First-principles data

With RPBE//rev-vdW-DF2, we obtain for Pt8Al21 in I41/a a formation enthalpy at 298 K including harmonic vibrational contributions of -0.742 eV/atom.

Calculations on an O atom (neighbours Ga at 1.91 Å (which has 3 O), Zn at 2.02 Å (4 O), Zn at 2.03 Å (4 O), Zn at 2.05 Å (4 O); 3.2 Å from the defect) at an O vacancy (charge +1; the missing O was bonded to 2 Ga and 1 Zn; nearest metals Ga at 1.6 Å, Zn at 1.8 Å, Ga at 2.1 Å, Zn at 3.4 Å and Zn at 3.4 Å) in amorphous Ga-Zn oxide (Ga:Zn = 1:5) with HSE06 on r²SCAN geometries (remark: a learned potential made the glass; this form is never the stable one in HSE06) yield an integrated s spin density within the atom's PAW sphere of 0.005 electrons and a n_p↑ − n_p↓ within the atomic PAW sphere of 0.059 electrons.

With HSE06 on r²SCAN geometries, we obtain for an O atom (bonded to 1 In and 2 Ga; 3.18 Å from the defect) at an O vacancy (charge +2; the missing O was bonded to 2 In and 1 Ga; nearest metals Ga at 2.1 Å, In at 2.4 Å, In at 2.7 Å, Ga at 3.0 Å and Ga at 3.4 Å) in amorphous ternary oxide containing indium and gallium in a mole ratio of 1 to 2 (remark: such values missed their lab check; a learned potential made the glass) a NQCC C_Q for ¹⁷O of 4.63 MHz.

Calculations on acetic acid adsorbed on Cu₂O(100) with 5.6 bridging OH/nm² (model of native copper oxide) (in-plane cell area 1.43 nm²) with optB88-vdW//r²SCAN+rVV10 (remark: not checked against measurements) yield an energy change on adsorption of the intact molecule (negative if bound) of -0.90 eV.

Calculations on InGaZnO4 (R3m) with Ge on 25% of the In sites (3.1×10²¹ cm⁻³) (crystal with Ga and Zn in separate layers, periodic array of neutral dopants, at the undoped r2SCAN lattice, no spin-orbit coupling) with LAK on r²SCAN geometries (remark: not checked against measurements) yield an ε_F − ε_c of 1.972 eV.

Calculations on the aqueous reaction Si(CH3)3(OSi(CH3)3) + H2O → Si(OH)(CH3)3 + Si(OH)(CH3)3 (undissociated molecules at 1 mol/L in pure water, no explicit solvent) with LC-ωPBE-D3(BJ)/SMD//B3LYP-D4 (remark: checked against only a few measurements) yield a free energy of reaction ΔG_r (T = 25 °C) of 9.1 kJ/mol.

With PBE0-D3(BJ)//ωB97X-D3(BJ), we obtain for the gas-phase dissociative ionization e⁻ + SbCl2(NMe2) → SbCl2⁺ + NMe2 + 2 e⁻ (remark: not checked against measurements) an E_th (thermochemical, 0 K) of 10.62 eV.

With RPBE//rev-vdW-DF2, we obtain for the reaction 3 CoSi(s) + CoCp(CO)2(g) → 2 Co2Si(s) + SiO2(s) + 23/4 C(s) + 5/4 CH4(g) (remark: this method missed its lab check, putting depositions too far uphill) an electronic reaction energy ΔE_r of -5.27 eV, a reaction free energy at 200 °C with each gas at 1 bar of -4.82 eV, a reaction free energy at 300 °C with each gas at 1 bar of -4.73 eV and a reaction free energy at 400 °C with each gas at 1 bar of -4.63 eV.

With optB88-vdW//rev-vdW-DF2, we obtain for Ru(PF3)4 adsorbed on Ru(0001) precovered with 7.5 O per nm² (1.59 nm² cell) (remark: the same calculation in rev-vdW-DF2 missed its lab check on clean surfaces; an adsorbed state may be short-lived) a formation energy relative to Ru(s), HF(g), PH₃(g) and H₂(g) of -8.92 eV and a change in adsorption energy relative to the clean surface (positive = weaker binding) of 1.16 eV.

With HISS, we obtain for W on Hf's site in HfZrO4 in Pc (net spin 1 μB at charge -3 and 0 μB at charge -4) (remark: the host also self-traps holes; such values missed their lab check) a full width at half maximum of the emission band at 0 K for hole capture at charge -4 of 0.42 eV.

With HSE06 on r²SCAN geometries, we obtain for an In atom (bonded to 4 O at 2.01 to 2.12 Å) in amorphous InGaZnO_x (In/Ga/Zn molar ratio 2/1/1) (non-defective cell, melt-quench realization 7) (remark: such values missed their lab check, which had only other elements; a learned potential made the glass) a C_Q(¹¹⁵In) of -277 MHz.

Calculations on an O atom (bonded to 4 In; 2.86 Å from the defect) at interstitial H (charge -1; as a hydroxyl; nearest metals In at 2.4 Å, In at 2.5 Å, In at 2.6 Å, In at 2.9 Å and In at 3.1 Å) in amorphous InGaZnO_x (In/Ga/Zn molar ratio 10/1/1) with r²SCAN (remark: such values missed their lab check; a learned potential made the glass; it may ionize in a larger cell; metals trap two of the electrons, and in HSE06 such forms are almost never as stable as charge +1) yield a NQCC C_Q for ¹⁷O of 2.04 MHz and a quadrupole asymmetry parameter η of 0.21.

Calculations on an O atom (bonded to 3 Ga; 2.75 Å from the defect) at interstitial H (charge -1; as a hydroxyl; nearest metals Ga at 2.4 Å, Zn at 2.4 Å, Ga at 2.7 Å, Ga at 2.9 Å and Ga at 2.9 Å) in amorphous Ga-Zn oxide (Ga:Zn = 2:1) with LAK on r²SCAN geometries (remark: such values missed their lab check; a learned potential made the glass; metals trap two of the electrons, and in HSE06 such forms are almost never as stable as charge +1; includes a lasting rearrangement of the glass) yield a NQCC C_Q for ¹⁷O of 4.51 MHz.

With ωB97X-D3(BJ), we obtain for the gas-phase reaction Al(CH3)3 + SiCl(OSiH3)3 → Al(CH3)2Cl + Si(CH3)(OSiH3)3 (second reactant: a molecular model of a chloride; surface modeled: silica) an entropy change from separated reactants to the transition state on the singlet potential energy surface at 298 K and 1 bar of -236.3 J/(mol K) and a ZPVE term in the enthalpy barrier for the singlet channel with respect to infinitely separated reactants of 11.5 kJ/mol.

With harmonic transition-state theory on r²SCAN+rVV10//rev-vdW-DF2, we obtain for the decomposition of surface-bound Al(CH₃O)(CH₃) to surface-bound Al(CH₃O) and CH₃ on aluminum-terminated Al₃Ta(110) (remark: the same calculation in rev-vdW-DF2 missed its lab check on barriers) a base-10 logarithm of the forward reaction rate constant in s⁻¹ at 200 °C of 0.6, a base-10 logarithm of the forward reaction rate constant in s⁻¹ at 300 °C of 2.6, a base-10 logarithm of the forward reaction rate constant in s⁻¹ at 400 °C of 4.0 and a log10 of the backward rate constant in site⁻¹ s⁻¹ at 300 °C and unit coverages of 12.1.

With PBEsol, we obtain for Ta on W's site at the 1/2⟨111⟩ edge dislocation in W in Im-3m (Burgers vector 1/2⟨111⟩, line along ⟨112⟩, glide plane (110), one defect per 7.7 Å of line) (remark: the same calculation in r2SCAN missed its lab check) a binding energy to the dislocation (positive = attractive) of 0.35 eV.

Calculations on the reactant complex of the gas-phase reaction HfCpCl3 + SiH3NHSiH3 → Hf(N(SiH3)2)CpCl2 + HCl (singlet; second reactant: a molecular model of an imide bridge; surface modeled: silicon nitride) with PW6B95-D3(BJ)//ωB97X-D3(BJ) (remark: not checked against measurements) yield a ΔH_298 with respect to the isolated reactants of -40.6 kJ/mol.

With r²SCAN, we obtain for a Si dangling bond with three C neighbors and an added H atom near the 4H-SiC(0001)/Al₂O₃ interface (d = 0.9 Å into 4H-SiC, interface 1: Al₂O₃/Si-face 4H-SiC(0001)) (remark: one site in one model; shallow levels aren't counted; a lower structure may be missing) a charge state stable throughout the bandgap of 4H-SiC of 0.00 e.

Calculations on SiClI₃ adsorbate on PtSi(011) with Si termination, indexed with axes b < a < c with r²SCAN+rVV10//rev-vdW-DF2 (remark: the same calculation in rev-vdW-DF2 missed its lab check on binding energies; a pose with a barely broken bond is lower; some starts fell apart, so it may be short-lived) yield a harmonic free energy of adsorption at 10 Pa and 200 °C of 0.59 eV, a harmonic free energy of adsorption at 10 Pa and 300 °C of 0.86 eV and a harmonic free energy of adsorption at 10 Pa and 400 °C of 1.12 eV.

Calculations on a Zn atom (bonded to 4 O; 3.63 Å from the defect) at interstitial H (charge -1; as a hydroxyl; nearest metals Zn at 2.3 Å, Zn at 2.4 Å, In at 2.5 Å, Ga at 2.6 Å and Ga at 2.8 Å) in amorphous InGaZnO_x (In/Ga/Zn molar ratio 1/1/2) with r²SCAN (remark: such values missed their lab check; a learned potential made the glass; it may ionize in a larger cell; metals trap two of the electrons, and in HSE06 such forms are almost never as stable as charge +1; the sign means little, as η is near 1) yield an electric quadrupole interaction constant C_Q(⁶⁷Zn) of -34.9 MHz and a quadrupole asymmetry parameter η of 0.90.

With LAK on r²SCAN geometries, we obtain for a Ga atom (bonded to 4 O; 3.56 Å from the defect) at an O vacancy holding one H (charge -1; as H on metal; the missing O was bonded to 1 Ga and 2 Zn; nearest metals Zn at 1.6 Å, Ga at 1.7 Å, Zn at 2.1 Å, Zn at 2.8 Å and Zn at 3.7 Å) in low-density amorphous InGaZnO₄ (5.24 g/cm³) (remark: such values missed their lab check; a learned potential made the glass; it may ionize in a larger cell; metals trap two of the electrons, and in HSE06 such forms are almost never as stable as charge +1) a nuclear quadrupole coupling constant C_Q of ⁷¹Ga of -8.4 MHz.

With HISS + transition-state theory with a kT/h prefactor, we obtain for a dangling bond on an N atom bonded to two Si, near Si₃N₄/polar-Al₀.₂₅Ga₀.₇₅N interfaces (2.4 Å into the amorphous Si3N4 from interface 2, the N face, (000-1), of Al0.25Ga0.75N against Si3N4, total charge 0, reaction: N• + H2 → N-H + H) (remark: one path at one site in one model; the released atom ends up bonded, not free; not checked against measurements) a lg(k_f/s⁻¹), ZPE-corrected, at 125 °C of 1.5 and a lg(k_f/s⁻¹), ZPE-corrected, at 400 °C of 6.4.

With r²SCAN, we obtain for near-interfacial nitrogen vacancy in the Si₃N₄/Si(001) system (3-coordinated site (all Si) in amorphous Si₃N₄, 3.2 Å away from interface 1) (remark: one site in one model; the defect moves or rebonds away from this site; the same calculation in HSE06 missed its lab check) a spacing of the (q/q−1) and (q+1/q) charge transition levels, U_eff = ε(q/q−1) − ε(q+1/q), at q = 0 of -0.09 eV.

Calculations on tetragonal Hf₀.₅Zr₀.₅O₂ in P42/nmc with La at 6.25% and Al at 6.25% of the cation sites and O vacancies at 3.12% of the O sites for charge neutrality (zero pressure, one Hf₁₄Zr₁₄La₂Al₂O₆₂ SQS) with HSE06 on r²SCAN+rVV10 geometries (remark: not checked against measurements; the polar phase is strongly distorted; the tetragonal cell is distorted, and is tetragonal only on average) yield a HOMO energy relative to the polar Pca2_1 phase, anion-aligned of -0.11 eV and a CBO with respect to the polar Pca21 phase, aligned at the anions of 0.29 eV.

Calculations on a pair made of Hf-site Si and an O interstitial in monoclinic hafnia in P2₁/c, No. 14 (charge 0, at a 4-fold site of O, C1 symmetry, atom: the defect's O, with 1 O, 1 Si and 2 Hf as neighbours) with r²SCAN yield an on-site force constant along the stiffest axis (all other atoms fixed) of 32.3 eV/Å², an on-site force constant along the intermediate principal axis (all other atoms fixed) of 14.7 eV/Å² and a smallest eigenvalue of the on-site force-constant matrix with all other atoms held fixed of 4.34 eV/Å².

With rev-vdW-DF2 with HSE06 band edges, we obtain for In-site Y in cubic indium(III) phosphide in F4̄3m, No. 216 (each chemical potential set to the energy per atom of the pure element) (remark: not checked against measurements) an energy of defect formation with the Fermi level at the gap centre of -1.25 eV and a q minimizing the formation energy E_f(q) at E_F = E_g/2 above the VBM of 0.00 e.

With transition-state theory on ωB97M-V//r²SCAN+rVV10, we obtain for tricarbonyl(1,3-cyclohexadiene)ruthenium adsorbed on a full inhibitor layer of butanal (bound by butanal → C4H8O*; 0.9 per nm²) on amorphous Si3N4 with 4.3 NH2 and 4.3 NH per nm² (1.16 nm² cell, gas at 10 Pa) (remark: not checked against measurements; one patch of a glass that a learned potential made; the slab has a lower form; with estimated vibrations) a log10(equilibrium coverage) of the molecularly adsorbed species at 250 °C, as a fraction of sites and with reactions neglected of -6.5.

With r²SCAN, we obtain for a pair made of a C substitutional and a H interstitial in diamond-cubic germanium in Fd3̄m, No. 227 (total spin moment of 1 μB in the 0 charge state and 0 μB in the -1 charge state, with a metastable structure in the -1 charge state) (remark: such barriers missed their lab check, and real ones can be far lower) a classical thermal barrier for electron capture from the 1D configuration-coordinate model, starting charge state 0 of 0.02 eV, a non-radiative electron-capture barrier by Marcus theory, starting from charge state 0 of 0.02 eV and a Marcus activation energy for hole capture by the defect in charge state -1 of 0.07 eV.

Calculations on a 4-layer stack of MoS2 in AbA BcB CaC AcA stacking (sites lettered from the bottom, anions in capitals) with HSE06 on r²SCAN+rVV10 geometries (remark: not checked against measurements) yield a calculated energy band gap of 1.49 eV.

Calculations on Ru2B3 in P63/mmc (r2SCAN structure) with LAK + Boltzmann transport with a constant mean free path (remark: the same calculation in r2SCAN missed its lab check) yield an apparent Hall density at T = 295 K based on the magnitude of the average R_H of 2.89 ×10²² cm⁻³ and a Hall mobility at 295 K divided by the mean free path in nm of 1.46 cm²/(V s).

With HSE06 ΔSCF, we obtain for a Ge atom (bonded to 1 O at 1.75 Å and 3 Ge at 2.44 to 2.48 Å; 0.7 Å into the Ge from the interface) in a stack of Al₂O₃ film on the Ge(001) substrate (remark: atoms' shifts narrowly missed their lab check; one small model of the interface) a core-level shift (CLS) of Ge 2p from its mean binding energy at interior sites of the germanium layer of 0.21 eV.

Calculations on the etch step (*Si)GeHCl2 + H2O(g) → *SiH + GeHCl2(OH)(g) (H2O breaking the last Ge-Si back bond) on H-Si(111) surface with each top Si atom singly terminated (A_cell = 1.15 nm²) with HSE06-D3(BJ)//r²SCAN+rVV10 (remark: its k-points omit Γ, so the gap may be too wide) yield a calculated E_gap (thin slab, incl. surface states, before reaction) of 1.85 eV, a pre-reaction highest occupied energy level of the slab with respect to vacuum of -5.78 eV, a lowest unoccupied level of the slab relative to the vacuum level before reaction of -3.93 eV, a calculated band gap of the thin slab at the transition state, including surface states of 1.85 eV, a calculated thin-slab band gap including surface states after the reaction step and removal of any gaseous product of 1.85 eV and a highest occupied orbital energy ε_HOMO of the slab relative to E_vac (post-step, any volatile product removed) of -5.31 eV.